Calculated properties

Formula  Space group  Case  Theory  Remark  Surface energy σ [J/m^2]
FeNiB2  #11  (010) slab, slab thickness = 4.5 Å  PET-OMat-S (machine-learned potential)  -  2.81
tetragonal GeO2  -  (100) slab, slab thickness = 4.4 Å  LAK  doubtful: it includes the strain energy of another functional's geometry  1.15